Calculated properties

Compound	Symmetry	Case	Method	Result
MgHf2Ni2	-	(100) film, about 7 Å thick (on the ordered crystal's own axes), with Sc for the outermost Hf	rev-vdW-DF2	work function 3.75 eV
Cu4 Ga1 Pd7	P-3m1	-	HSE06	calculated band gap 0.00 eV
Mn2Fe2Co2GaAl	P-4m2	neutral Co vacancy, 32-atom cell	PBEsol+DMFT	largest lasting moment of a d shell in the paramagnet 2.901 μB; largest instantaneous moment of a d shell 3.216 μB
Ag3 Al2 Cu2(11-20) slab	R3m	4.2 Å film	r2SCAN	density of states within about 0.2 eV of the Fermi level 0.458 states/eV per atom